DFT results

Crystal  Symmetry  Case  Functional  Result
tetragonal VZr$_{3}$N$_{4}$  No. 123  Pb on the vanadium site (Pb$_{V}$), 1 in 4  GGA-PBE  average DOS within approximately ±0.4 eV of the Fermi level 0.327 states/eV per atom; electron spin polarization in an energy window around E$_{F}$ 10.37 %; maximum local spin moment 1.828 Bohr magnetons
hexagonal HgS (mercury(II) sulfide)  No. 186  (10-10) slab, 10.8 Å film  CHGNet 0.3.0+D3(BJ) (machine-learned potential)  surface energy σ 0.34 J m-2
NbTa$_{2}$Ge$_{6}$  -  (001)-oriented film, about 14 Å thick ({0001} on the underlying hexagonal axes), with W for the outermost Ta  r²SCAN  average DOS within approximately ±0.2 eV of the Fermi level 0.464 states/eV per atom
hexagonal VSc$_{2}$(11-20) surface  No. 187  7.0 Å film  GGA-PBEsol  magnetization M 0.62 μB per atom
orthorhombic GaIn$_{4}$SbAs$_{4}$  No. 44  -  MACE-MPA-0+D3(BJ) (machine-learned potential)  ΔH$_{f}$ -0.17 eV atom⁻¹
monoclinic Al$_{3}$GaSb$_{2}$As$_{2}$  No. 6  -  r²SCAN  aggregate compressional wave velocity V$_{P}$ 5.113 km s⁻¹; transverse elastic wave velocity in the polycrystal 2.934 km s⁻¹; θ$_{D}$ from the mean sound velocity 327.6 K
Cs2Na2PBr  P4mm  Pb substituting for Na, 25% Pb  r²SCAN  total spin magnetic moment of the cell 1 Bohr magnetons; maximum local spin moment 0.115 Bohr magnetons
rhombohedral CoAl (cobalt monoaluminide)  No. 166  (10-11) slab, 9.3 Å film  CHGNet 0.3.0 (machine-learned potential)  surface energy σ 0.89 J m-2